First-principles data

r²SCAN+rVV10 predicts that the reaction O-H* + Hf(MeCp)2Me2 → O-Hf(MeCp)Me2* + MeCpH (Hf(MeCp)2Me2 = dimethylbis(methylcyclopentadienyl)hafnium) on amorphous Al2O3 with 7.2×10¹⁴ OH/cm² (2.22 nm² cell) (remark: this method missed its lab check on barriers; one patch of a glass that a learned potential made; the slab has a lower form) has a saddle-point energy relative to the isolated reactants of -0.20 eV.
r²SCAN+rVV10 gives the reaction O-H* + HfCl4 → O-HfCl3* + HCl at a full inhibitor layer of pyrrole (bound by pyrrole + OH* → C4H4N* + H2O; 3.3 per nm²) on amorphous HfO2 with 6.7×10¹⁴ OH/cm² (1.19 nm² cell) (remark: not checked against measurements; from a constrained structure, not a true saddle; one patch of a glass that a learned potential made; the true top may be higher) a saddle-point energy relative to the isolated reactants of 0.09 eV, an activation barrier from the adsorbed state of 1.03 eV and a ΔE_TS = E_TS(with inhibitor) − E_TS(without inhibitor), best site on each surface of 1.73 eV.
rev-vdW-DF2//r²SCAN+rVV10 gives the reaction O-H* + HfI4 → O-HfI3* + HI on hydroxylated m-ZrO2(-111) with 4.5 × 10¹⁴ bridging OH/cm² (1.33 nm² cell) (remark: r2SCAN+rVV10 missed its lab check on barriers; a lower path may exist; other bonds change too) a saddle-point energy relative to the isolated reactants of -1.62 eV.
r²SCAN+rVV10 gives the reaction Ru(tmm)(CO)3 → Ru(tmm)(CO)2* + CO* (Ru(tmm)(CO)3 = tricarbonyl(trimethylenemethane)ruthenium) at a full inhibitor layer of 1,2,4-triazole (bound by triazole → C2H2N3* + ½ H2; 5.6 per nm²) on clean TiN(100) (1.78 nm² cell) (remark: not checked against measurements; from a constrained structure, not a true saddle) a saddle-point energy relative to the isolated reactants of 3.54 eV, an activation barrier from the adsorbed state of 4.19 eV and a ΔE_TS = E_TS(with inhibitor) − E_TS(without inhibitor), best site on each surface of 4.31 eV.
optB88-vdW//r²SCAN+rVV10 gives the reaction O-H* + Hf(NMe2)4 → O-Hf(NMe2)3* + HNMe2 (Hf(NMe2)4 = tetrakis(dimethylamido)hafnium) at a full inhibitor layer of bis(dimethylamino)dimethylsilane (bound by SiMe2(NMe2)2 + H* → SiC4H12N* + C2H7N; 2.0 per nm²), less one molecule per cell, on β-Si3N4(0001) with 6.0 OH and 6.0 NH per nm² (1.50 nm² cell) (remark: not checked against measurements; an unconfirmed saddle; the slab has a lower form) a saddle-point energy relative to the isolated reactants of -1.42 eV, an activation barrier from the adsorbed state of 0.02 eV and a ΔE_TS = E_TS(with inhibitor) − E_TS(without inhibitor), best site on each surface of -0.28 eV.
r²SCAN+rVV10 gives the reaction O-[C3H9Si]* + Ru(dmpd)2 → O-Ru(dmpd)* + [C3H9Si]dmpd (Ru(dmpd)2 = bis(2,4-dimethylpentadienyl)ruthenium) at a full inhibitor layer of (dimethylamino)trimethylsilane (bound by SiMe3(NMe2) + H* → SiC3H9* + C2H7N; 2.8 per nm²) on amorphous SiO2 with 4.1 OH per nm² (1.45 nm² cell) (remark: not checked against measurements; from a constrained structure, not a true saddle; one patch of a glass that a learned potential made; the slab has a lower form) a saddle-point energy relative to the isolated reactants of 4.08 eV and an activation barrier from the adsorbed state of 4.68 eV.
rev-vdW-DF2//r²SCAN+rVV10 gives the reaction Ru(EtCp)(NC4H4) → C11H12NRu* + H* (by C-H scission; Ru(EtCp)(NC4H4) = (ethylcyclopentadienyl)(pyrrolyl)ruthenium) on clean (110) facet of W (1.13 nm² cell) (remark: r2SCAN+rVV10 missed its lab check on barriers) a saddle-point energy relative to the isolated reactants of -3.67 eV.
rev-vdW-DF2//r²SCAN+rVV10 predicts that the reaction AlMe3 → C3H8Al* + H* (by C-H scission; AlMe3 = trimethylaluminium) at a full inhibitor layer of aniline (bound by aniline → C6H6N* + ½ H2; 1.9 per nm²) on clean (0001) facet of Ru (1.57 nm² cell) (remark: not checked against measurements; an unconfirmed saddle; other bonds change too) has a saddle-point energy relative to the isolated reactants of -0.96 eV, an activation barrier from the adsorbed state of 0.35 eV and a ΔE_TS = E_TS(with inhibitor) − E_TS(without inhibitor), best site on each surface of 0.33 eV.